formula & space group & case & theory & remark & result \\
\hline
magnesium mercury telluride MgHg₄Te₅ & I4̄m2, tetragonal & conduction-band electrons & HSE06 + spin-orbit coupling & - & S (900 K, doping 1e+18 cm⁻³) -137 uV/K; S (900 K, doping 1e+19 cm⁻³) -112 uV/K \\
barium zinc chromium oxide BaZnCr₂O₈ & R3̄, rhombohedral & hole carriers & HSE06 + spin-orbit coupling & - & S (900 K, doping 1e+18 cm⁻³) 852 uV/K; S (900 K, doping 1e+19 cm⁻³) 654 uV/K; S (900 K, doping 1e+20 cm⁻³) 455 uV/K; S (900 K, doping 1e+21 cm⁻³) 256 uV/K \\
C6H12MgO14P2 & P-1 & holes & HSE06 + spin-orbit coupling & The holes are so heavy that they may hop rather than move in bands, which the calculation assumes & S (900 K, doping 1e+18 cm⁻³) 793 uV/K; S (900 K, doping 1e+19 cm⁻³) 595 uV/K; S (900 K, doping 1e+20 cm⁻³) 396 uV/K; S (900 K, doping 1e+21 cm⁻³) 194 uV/K \\
LaAlH6 & R-3m & holes & r2SCAN + spin-orbit coupling & - & S (900 K, doping 1e+18 cm⁻³) 760 uV/K; S (900 K, doping 1e+19 cm⁻³) 562 uV/K; S (900 K, doping 1e+20 cm⁻³) 365 uV/K; S (900 K, doping 1e+21 cm⁻³) 185 uV/K \\
Cd5Te4S & R3m & electrons & HSE06 + spin-orbit coupling & - & S (900 K, doping 1e+18 cm⁻³) -382 uV/K; S (900 K, doping 1e+19 cm⁻³) -200 uV/K; S (900 K, doping 1e+20 cm⁻³) -67 uV/K \\
CuMo2SbO8 & C2/c & electrons & HSE06 + spin-orbit coupling & - & S (900 K, doping 1e+18 cm⁻³) -777 uV/K; S (900 K, doping 1e+19 cm⁻³) -586 uV/K; S (900 K, doping 1e+20 cm⁻³) -388 uV/K; S (900 K, doping 1e+21 cm⁻³) -194 uV/K \\
Mg2 N8 Si5 & Cc, monoclinic & hole carriers & r2SCAN + spin-orbit coupling & - & S (900 K, doping 1e+18 cm⁻³) 780 uV/K; S (900 K, doping 1e+19 cm⁻³) 581 uV/K; S (900 K, doping 1e+20 cm⁻³) 382 uV/K; S (900 K, doping 1e+21 cm⁻³) 182 uV/K \\
chalcopyrite LiInTe2 & I-42d & holes & HSE06 + spin-orbit coupling & - & S (900 K, doping 1e+18 cm⁻³) 648 uV/K; S (900 K, doping 1e+19 cm⁻³) 450 uV/K; S (900 K, doping 1e+20 cm⁻³) 259 uV/K; S (900 K, doping 1e+21 cm⁻³) 103 uV/K \\
layered perovskite NaLaTiO₄ & - & conduction-band electrons & HSE06 + spin-orbit coupling & - & S (900 K, doping 1e+18 cm⁻³) -658 uV/K; S (900 K, doping 1e+19 cm⁻³) -460 uV/K; S (900 K, doping 1e+20 cm⁻³) -262 uV/K; S (900 K, doping 1e+21 cm⁻³) -81 uV/K \\
calcium magnesium chromium nitride CaMg₂CrN₄ & Pmn2₁, orthorhombic & conduction-band electrons & HSE06 + spin-orbit coupling & - & S (900 K, doping 1e+18 cm⁻³) -820 uV/K; S (900 K, doping 1e+19 cm⁻³) -622 uV/K; S (900 K, doping 1e+20 cm⁻³) -423 uV/K; S (900 K, doping 1e+21 cm⁻³) -226 uV/K \\
H6 Na2 O6 Pt1 & P3̄, trigonal & hole carriers & HSE06 + spin-orbit coupling & The holes are so heavy that they may hop rather than move in bands, which the calculation assumes & S (900 K, doping 1e+18 cm⁻³) 834 uV/K; S (900 K, doping 1e+19 cm⁻³) 636 uV/K; S (900 K, doping 1e+20 cm⁻³) 438 uV/K; S (900 K, doping 1e+21 cm⁻³) 235 uV/K \\
Mo2 Se4 Te2 W1 & P3m1, trigonal & conduction-band electrons & r2SCAN + spin-orbit coupling & The undoped crystal's own electrons and holes change the coefficient by 10 μV/K or more up to 10¹⁸ per cm³ at 600 K and up to 10¹⁹ at 900 K, and the second set's often at heavier doping and lower temperature too. Those values hang on the gap, and on giving electrons and holes the same relaxation time. r2SCAN usually makes a gap too narrow. HSE06 gives these bands a gap of 0.69 eV & S (900 K, doping 1e+18 cm⁻³) -164 uV/K; S (900 K, doping 1e+19 cm⁻³) -284 uV/K; S (900 K, doping 1e+20 cm⁻³) -250 uV/K; S (900 K, doping 1e+21 cm⁻³) -116 uV/K \\
Au2 O7 Se2 & Pba2, orthorhombic & hole carriers & r2SCAN + spin-orbit coupling & The undoped crystal's own electrons and holes change the coefficient by 10 μV/K or more up to 10¹⁸ per cm³ at 900 K, and the second set's often at heavier doping and lower temperature too. Those values hang on the gap, and on giving electrons and holes the same relaxation time. r2SCAN usually makes a gap too narrow. HSE06 gives these bands a gap of 3.03 eV; The holes are so heavy that they may hop rather than move in bands, which the calculation assumes & S (900 K, doping 1e+18 cm⁻³) 790 uV/K; S (900 K, doping 1e+19 cm⁻³) 623 uV/K; S (900 K, doping 1e+20 cm⁻³) 424 uV/K; S (900 K, doping 1e+21 cm⁻³) 221 uV/K \\
lutetium bismuth oxide LuBiO₂ & R3̄m, rhombohedral & conduction-band electrons & HSE06 + spin-orbit coupling & - & S (900 K, doping 1e+18 cm⁻³) -2 uV/K; S (900 K, doping 1e+19 cm⁻³) -2 uV/K; S (900 K, doping 1e+20 cm⁻³) -2 uV/K; S (900 K, doping 1e+21 cm⁻³) -1 uV/K \\
barium zirconium oxide Ba₄Zr₃O₁₀ & I4/mmm, tetragonal & conduction-band electrons & HSE06 + spin-orbit coupling & - & S (900 K, doping 1e+18 cm⁻³) -610 uV/K; S (900 K, doping 1e+19 cm⁻³) -413 uV/K; S (900 K, doping 1e+20 cm⁻³) -223 uV/K; S (900 K, doping 1e+21 cm⁻³) -106 uV/K \\
B2 K2 S7 & C2/c, monoclinic & hole carriers & HSE06 + spin-orbit coupling & - & S (900 K, doping 1e+18 cm⁻³) 774 uV/K; S (900 K, doping 1e+19 cm⁻³) 576 uV/K; S (900 K, doping 1e+20 cm⁻³) 379 uV/K; S (900 K, doping 1e+21 cm⁻³) 188 uV/K \\
Ga4GeSb2Se & I-42m & holes & HSE06 + spin-orbit coupling & - & S (900 K, doping 1e+18 cm⁻³) 99 uV/K; S (900 K, doping 1e+19 cm⁻³) 389 uV/K; S (900 K, doping 1e+20 cm⁻³) 223 uV/K; S (900 K, doping 1e+21 cm⁻³) 95 uV/K \\
Mg2 Se1 Te1 & P3m1, trigonal & conduction-band electrons & r2SCAN + spin-orbit coupling & - & S (900 K, doping 1e+18 cm⁻³) -450 uV/K; S (900 K, doping 1e+19 cm⁻³) -257 uV/K; S (900 K, doping 1e+20 cm⁻³) -98 uV/K \\
Sn2SeS3 & Pm & electrons & r2SCAN + spin-orbit coupling & - & S (900 K, doping 1e+18 cm⁻³) -692 uV/K; S (900 K, doping 1e+19 cm⁻³) -497 uV/K; S (900 K, doping 1e+20 cm⁻³) -302 uV/K; S (900 K, doping 1e+21 cm⁻³) -124 uV/K \\
barium silver titanium sulfide BaAg₂TiS₄ & I222, orthorhombic & conduction-band electrons & r2SCAN + spin-orbit coupling & The undoped crystal's own electrons and holes change the coefficient by 10 μV/K or more up to 10¹⁸ per cm³ at 600 K and up to 10¹⁹ at 900 K, and the second set's often at heavier doping and lower temperature too. Those values, of which some even have their sign reversed, hang on the gap, and on giving electrons and holes the same relaxation time. r2SCAN usually makes a gap too narrow. HSE06 gives these bands a gap of 1.25 eV & S (900 K, doping 1e+18 cm⁻³) 203 uV/K; S (900 K, doping 1e+19 cm⁻³) -258 uV/K; S (900 K, doping 1e+20 cm⁻³) -320 uV/K; S (900 K, doping 1e+21 cm⁻³) -154 uV/K \\
As1 Ga1 S1 Zn1 & R3m, rhombohedral & conduction-band electrons & HSE06 + spin-orbit coupling & - & S (900 K, doping 1e+18 cm⁻³) -407 uV/K; S (900 K, doping 1e+19 cm⁻³) -224 uV/K; S (900 K, doping 1e+20 cm⁻³) -130 uV/K \\
Cu2 Hg1 S2 Si1 Te2 & C2, monoclinic & hole carriers & r2SCAN + spin-orbit coupling & The undoped crystal's own electrons and holes change the coefficient by 10 μV/K or more up to 10¹⁸ per cm³ at 600 K and up to 10¹⁹ at 900 K, and the second set's often at heavier doping and lower temperature too. Those values, of which some even have their sign reversed, hang on the gap, and on giving electrons and holes the same relaxation time. r2SCAN usually makes a gap too narrow. HSE06 gives these bands a gap of 0.96 eV & S (900 K, doping 1e+18 cm⁻³) -125 uV/K; S (900 K, doping 1e+19 cm⁻³) 193 uV/K; S (900 K, doping 1e+20 cm⁻³) 284 uV/K; S (900 K, doping 1e+21 cm⁻³) 148 uV/K \\
La1 Nb1 O6 Te1 & P1̄, triclinic & conduction-band electrons & HSE06 + spin-orbit coupling & The electrons are so heavy that they may hop rather than move in bands, which the calculation assumes & S (900 K, doping 1e+18 cm⁻³) -792 uV/K; S (900 K, doping 1e+19 cm⁻³) -593 uV/K; S (900 K, doping 1e+20 cm⁻³) -395 uV/K; S (900 K, doping 1e+21 cm⁻³) -197 uV/K \\
rubidium protactinium fluoride Rb₂PaF₇ & C2/c, monoclinic & hole carriers & r2SCAN + spin-orbit coupling & The holes are so heavy that they may hop rather than move in bands, which the calculation assumes & S (900 K, doping 1e+18 cm⁻³) 827 uV/K; S (900 K, doping 1e+19 cm⁻³) 628 uV/K; S (900 K, doping 1e+20 cm⁻³) 430 uV/K; S (900 K, doping 1e+21 cm⁻³) 232 uV/K \\